DFT results

HfZrTi2V2Ru2 in P-4m2, on the lattice of HfZrTi2Mn2Ru2 by DFT-r2SCAN (remark: doubtful) -> modulus of rigidity (Hill average) 83.45 GPa, Young's modulus (Voigt–Reuss–Hill average) 219.5 GPa, C11 305.4 GPa, C12 154.4 GPa, C13 133.5 GPa, C33 328.0 GPa
Cs4HfO4 in C2/m by DFT-PBEsol -> CBM effective mass 0.69 m0